DFT results

According to HSE06, Cu substituting for Fe in rhombohedral BiFeO3 (space group R3c) (1 in 8) has a lattice parameter a of 5.563 Å, a unit-cell parameter c of 13.92 Å, a ⟨d_NN⟩ (dopant site, 6-fold coordination) of 2.009 Å and a volume change per atom of -0.978 %.
At the PET-MAD-S 1.6 (machine-learned potential) level, hexagonal Cu3 Sr1 (space group P63/mmc) (remark: without LO-TO splitting) shows a maximum zone-center phonon frequency (no LO-TO splitting) of 227 cm⁻¹.
According to r2SCAN, a (110)-oriented surface of cubic Ru2 W1 Zn1 (space group Fm-3m) (4.3 Å slab) has a γ_surf of 2.53 J/m2.
At the vdW-DF-C09 level, neutral H_i in tetragonal Cu2 Ge4 Nb1 V1 (space group P4mm) (periodic cell with 32 atoms) shows an electronic density of states near the Fermi level (within about 0.4 eV) of 0.343 states/eV per atom.
At the BLYP level, monoclinic ordered BaZn0.75Cd0.25OS (space group Cm) (remark: doubtful: it includes the strain energy of another functional's geometry) shows a ΔH_mix relative to BaCdOS (P63mc) and BaZnOS (P63mc) of 1.015 meV per atom.
At the SevenNet-0 (machine-learned potential) level, Ce_Nb (12-fold site) in tetragonal Nb5 Se4 (space group I4/m) (substitution level 1/15) shows an energy of substitution of 0.81 eV.
At the PBEsol+DMFT level, neutral Va_Mn (site 1 of 2) in monoclinic Mn3 Rb2 S4 (space group C2/m) (periodic cell with 36 atoms) (remark: not the ground state) shows a max. long-lived d moment (PM state) of 4.679 μB and a largest instantaneous d-shell magnetic moment of 4.715 μB.
According to vdW-DF, Si substituting for N in AgH4WNS4 (space group I-4) (1 in 4) (remark: doubtful: it includes the strain energy of another functional's geometry) has an energy of substitution of 2.97 eV.